First-principles data

[r2SCAN meta-GGA] sodium niobium telluride (NaNbTe₂) [P6₃/mmc], species: O2: exothermicity of the O₂ uptake reaction = 7.79 eV per molecule, first-step gravimetric O₂ capacity = 1.7 %
[r²SCAN+rVV10] Sn₂P₂S₆ (tin thiohypodiphosphate) [R3̄] (remark: the crystal is unstable): exothermicity of the O₂ uptake reaction = 6.65 eV per molecule
[r²SCAN+rVV10] cubic ZnIn2S4 [Fd-3m]: exothermicity of the O₂ uptake reaction = 4.01 eV per molecule, first-step gravimetric O₂ capacity = 45.4 %
[r2SCAN meta-GGA] cesium niobium nitride (CsNbN₂) [Fd3̄m]: exothermicity of the O₂ uptake reaction = 6.45 eV per molecule, first-step gravimetric O₂ capacity = 18.9 %
[r2SCAN meta-GGA] Ag2Cu7O8 [Cmm2], species: O2, start: crystal (remark: the crystal is unstable): exothermicity of the O₂ uptake reaction = 2.50 eV per molecule
[r2SCAN meta-GGA] strontium rhenium nitride (SrRe₂N₄) [Cmm2]: exothermicity of the O₂ uptake reaction = 4.94 eV per molecule, first-step gravimetric O₂ capacity = 6.2 %
[r2SCAN meta-GGA] CsLaZnTe3 [Cmcm]: exothermicity of the O₂ uptake reaction = 6.97 eV per molecule, first-step gravimetric O₂ capacity = 1.5 %
[r²SCAN+rVV10] S₉Te₃ [R3] (remark: the crystal is unstable): exothermicity of the O₂ uptake reaction = 3.77 eV per molecule
[r2SCAN meta-GGA] CaZn2P2 [P-3m1]: exothermicity of the O₂ uptake reaction = 7.71 eV per molecule, first-step gravimetric O₂ capacity = 18.3 %
[r²SCAN+rVV10] Tl3BS3 [P21/m]: exothermicity of the O₂ uptake reaction = 6.48 eV per molecule, first-step gravimetric O₂ capacity = 3.3 %
[r²SCAN+rVV10] cesium palladium selenide (Cs₂Pd₃Se₄) [Fmmm]: exothermicity of the O₂ uptake reaction = 2.95 eV per molecule, first-step gravimetric O₂ capacity = 7.1 %
[r2SCAN meta-GGA] Cs2CuSb [Cmcm], species: O2: exothermicity of the O₂ uptake reaction = 6.16 eV per molecule, first-step gravimetric O₂ capacity = 4.6 %
[r²SCAN+D4] copper iridium telluride (CuIrTe₂) [P3m1] (remark: the crystal is unstable): exothermicity of the O₂ uptake reaction = 5.13 eV per molecule
[r2SCAN meta-GGA] Pd3Se2S4 [P-1] (remark: the crystal is unstable): exothermicity of the O₂ uptake reaction = 3.11 eV per molecule
[r²SCAN+rVV10] bismuth hafnium sulfide (Bi₂Hf₅S₁₃) [R3̄m], species: O2: exothermicity of the O₂ uptake reaction = 6.60 eV per molecule, first-step gravimetric O₂ capacity = 2.3 %
[r²SCAN+rVV10] S₇Te₂ [C2] (remark: the crystal is unstable): exothermicity of the O₂ uptake reaction = 3.77 eV per molecule